formula	system	theory	remark	log10 of the equilibrium fractional coverage by the intact molecule, ignoring reactions (250 °C)
pristine TiN(100)	(dimethylamino)dimethyl(3,3,3-trifluoropropyl)silane adsorbed, 1.16 nm² supercell, gas pressure 10 Pa	transition-state theory on r2SCAN+rVV10	not checked against measurements	-3.4